DFT results

## Ta2WPtSe8 in P3m1
rVV10 results
volume: 22 Å3/atom

## Si5C4Ge in I-4m2
AM05 results
volume: 12 Å3/atom

## Nb5Hf in C2/m, -1% [100] uniaxial strain
DFT (r2SCAN) results
DOS near EF (about ±0.2 eV): 1.401 states/eV per atom

## IrSiSe in P2_1/c
DFT (PBEsol) results
remark: doubtful: two programs disagree under PBEsol
mh* (harmonic average over directions): 0.332 m_e